Calculated properties

* Ni2ZrAl [Fm-3m]: RPBE (remark: not checked against measurements; the lattice has imaginary phonons at 295 K in one or more functionals) squared Drude plasma energy 18.9 eV²
* PdBi [P6_3/mmc]: PBEsol (remark: not checked against measurements) ħ²ω_p² (Drude, E ∥ a) 52.6 eV², squared Drude plasma frequency (ħω_p)² along c 42.6 eV²